First-principles data

Within DD-PBE0 on HSE06 geometries, an oxygen divacancy (V$_\text{O}$–V$_\text{O}$) in hexagonal La$_{2}$O$_{3}$ (space group P$\bar{3}$m1, No. 164) (charge -3, spin 3/2, on the O site with 4 La at a mean 2.39 Å and the O site with 4 La at a mean 2.39 Å, about C2h symmetry, nucleus: La with 6 O at 2.37 to 2.84 Å, 3.72 Å from the atom with the most spin, mean of 4 alike) (remark: hardly checked against measurements for such a metal; the ground state is unsure; the orbital term is left out, and may be large; the isotropic part lacks core polarization) is found to have a ¹³⁹La isotropic hyperfine coupling constant of 12.3 MHz and a b(¹³⁹La) (A∥ = a$_{iso}$ + 2b) of -3.74 MHz.
Within r2SCAN+rVV10, Pca2₁ ZrO$_{2}$ with 3.12% Ca on cation sites, compensated by vacancies on 1.56% of O sites ((111) film, -1% biaxial strain, one Zr$_{31}$CaO$_{63}$ SQS) is found to have an ECN(Ca) of 6.0, a mean bond distance of Ca to its bonded neighbours of 2.293 angstrom, an ECN(Zr) of 6.7, a mean bond distance of Zr to its bonded neighbours of 2.137 angstrom, an ECN(O) of 3.4 and a mean bond distance of O to its bonded neighbours of 2.138 angstrom.